Calculated properties

| Compound | Symmetry | System | Method | Result |
|---|---|---|---|---|
| C16 Al2Cu | - | [100] axis strained uniaxially by -2.25% | HSE06 | energy relative to the unstrained cell 3.783 meV/atom; uniaxial stress, positive in tension -3.031 GPa |
| In3Ga2BSb6 | P3m1 | +1% isotropic strain within the (11-20) plane | r²SCAN | energy relative to the unstrained cell 1.734 meV/atom; mean in-plane stress, positive in tension 0.979 GPa |
| AuCl3 | P2_1/c | +0.75% isotropic strain within the (001) plane | PET-MAD-S 1.6+D3(BJ) (machine-learned potential) | energy relative to the unstrained cell 0.146 meV/atom; mean in-plane stress, positive in tension 0.116 GPa |
| Hg3Zn3Se4Te2 | Cm | -0.8% biaxial strain in the (100) plane | PBEsol | energy relative to the unstrained cell 0.841 meV/atom; mean in-plane stress, positive in tension -0.560 GPa |